First-principles data

(110)-oriented Mn2CoZn surface [#216], thickness t = 4.0 Å by r2SCAN -> largest atomic spin magnetic moment 4.009 Bohr magnetons
(110)-oriented Pd5Ni surface [#123], thickness t = 7.7 Å by r2SCAN -> mean nearest-neighbour distance 2.631 angstrom, separation of the film's two opposite outermost atomic planes 5.824 angstrom, minimum atomic pair distance r_min 2.490 angstrom
Au8CdInSb6 [#71] by PET-OMat-S (machine-learned potential) -> VRH shear modulus G 14.71 GPa, VRH-averaged elastic modulus E 41.21 GPa, maximum phonon frequency at Γ (simulation cell) 125.1 cm-1, mixing enthalpy with respect to Cmmm Au4InSb3 and Cmmm Au4CdSb3 -0.501 meV atom⁻¹, polycrystalline Poisson's ratio ν (Hill average) 0.401, longitudinal wave velocity of the polycrystalline aggregate 2.832 km/s
AlGaS2Te [#8] by PET-OMat-S (machine-learned potential) -> volume per atom 25.7 Å^3/atom
AlSnS2 [#166], neutral interstitial C, 28-site supercell by PBEsol -> D(E) averaged from about 0.4 eV below to about 0.4 eV above EF 0.132 states/eV per atom
InAl7P2As6 [#160], neutral Al vacancy (site 1 of 7), 48-site supercell by PBEsol -> calculated widest gap in the density of states around EF 0.766 eV, calculated HOMO-LUMO energy gap ΔEHL 0.000 eV
Cd2HgZn3S6 [#156], As substituting for S (next to 1 Hg and 3 Zn), 1 in every 18 substituted by r2SCAN -> lattice constant a 3.969 angstrom, lattice parameter c 19.86 angstrom, doped-site bond distance d_avg, averaged over the 4 nearest neighbours 2.452 angstrom, change in average atomic volume 0.600 %
molybdenum pentafluoride [#15], neutral interstitial Ar, 36-site supercell by r2SCAN+rVV10 -> maximum atomic displacement in the host lattice 2.517 angstrom
BaPd2Au [R-3m], (10-10) surface, 4.0 Å film by optB88-vdW -> E_vac − EF 3.57 eV
La3AlN [#166], S substituting for N, 1 in every 7 substituted by HSE06 -> substitutional energy -0.53 eV
Sc3Ru2Cu [#123] by PBEsol -> volume per atom 16.1 Å^3/atom
V4AlS8 [F-43m], Br substituting for S (4-fold site), 1 in 16 by r2SCAN (remark: doubtful) -> substitutional energy -1.37 eV
Mo3Ir [Pm-3n], Ta substituting for Mo, 4.17% Ta by r2SCAN -> lattice constant a 4.975 angstrom, change in average atomic volume 0.460 %
(101)-oriented Ba5Sr4Mg surface [#123], thickness t = 17.2 Å by PBEsol -> D(E) averaged from about 0.2 eV below to about 0.2 eV above EF 1.610 states/eV per atom
Zr2WTiTe8 [P-1], Ta substituting for Zr, 1 in 6 by rVV10 -> substitutional energy 1.52 eV
Ba2CaReO6 [#87], Tc substituting for Re, 1 in every 4 substituted by HSE06 -> D(E) averaged from about 0.4 eV below to about 0.4 eV above EF 0.384 states/eV per atom
Cr3Si-type Nb3Pt, Pb substituting for Nb, 1 in every 24 substituted by r2SCAN+rVV10 -> D(E) averaged from about 0.4 eV below to about 0.4 eV above EF 0.912 states/eV per atom
In4Al3AsSb6 [#1] by BEEF-vdW -> calculated HOMO-LUMO energy gap ΔEHL 0.197 eV
Ba2PbPdO4 [I4/mmm] by WC (remark: doubtful: the cell and its end members may not have kept one structure) -> mixing enthalpy with respect to I4/mmm Ba3PdO4 and I4/mmm Pb3PdO4 -81.31 meV atom⁻¹
(100)-oriented MgCo4Ge6 surface [#121], thickness t = 9.1 Å by PBEsol -> D(E) averaged from about 0.2 eV below to about 0.2 eV above EF 0.609 states/eV per atom, spin polarization ratio near the Fermi energy -28.92 %, largest atomic spin magnetic moment 0.741 Bohr magnetons
(10-10)-oriented WTi2O6 surface [#162], thickness t = 12.9 Å by r2SCAN -> mean nearest-neighbour distance 1.933 angstrom, separation of the film's two opposite outermost atomic planes 11.36 angstrom, minimum atomic pair distance r_min 1.874 angstrom
Ba2GeBi2 [C2/m] by HSE06 -> calculated HOMO-LUMO energy gap ΔEHL 0.000 eV
CoNiCuAl2 [#156], neutral Co self-interstitial, 30 atoms per supercell, pure elements as reference by PET-OMat-S (machine-learned potential) -> energy of formation -1.33 eV
InGaNAs [Cm], P substituting for N (next to 1 Ga and 3 In), 1 in 8 by HSE06 (remark: doubtful: it includes the strain energy of another functional's geometry) -> substitutional energy -0.70 eV